When monoclinic CuAsTe [C2/m, #12] is calculated with r2SCAN+rVV10, the bulk modulus B0 is 30 GPa.